First-principles data

crystal; space group; case; theory; remark; result
AlPtCaBa; #160; -; DFT (PBEsol); -; electronic density of states near the Fermi level (within about 0.4 eV) 0.897 states/eV per atom
Ga2Y4O(100) surface; #139; 9.0 Å thick; r2SCAN meta-GGA; doubtful: the cells may differ in a second way, such as a distortion that only some of them made, so their differences needn't come from the stated change; film thickness measured between the outermost atomic centers 7.708 Å
Rh2SrB2N; #139; neutral B_N defect, periodic cell with 30 atoms; HISS; -; electronic density of states near the Fermi level (within about 0.4 eV) 0.196 states/eV per atom
Hf3Nb3CoSb2; P-62m; -; r2SCAN meta-GGA; -; "theoretical density 10.75 g/cm3; average nearest-neighbor distance 2.725 Å; a-axis lattice constant 7.506 Å; lattice parameter c 3.535 Å; mean interatomic distance between niobium and its 13 nearest neighbouring atoms 3.138 Å"
TaWCN; P-6m2; (11-20) surface, 4.4 Å film; r²SCAN+SOC; -; vacuum work function 4.4 eV
Zn2Pt2Ti(100) surface; #12; 9.2 Å thick; HSEsol; doubtful: it includes the strain energy of another functional's geometry; surface energy γ 2.0 J m-2
Ga3P2As; #156; Si_Ga defect (site 4 of 6), site fraction 1/18; r²SCAN+D3(BJ); -; energy of substitution 1.7 eV
NbZr3Te8; #166; Ta_Nb defect, site fraction 1/4; rVV10; -; energy of substitution 0.3 eV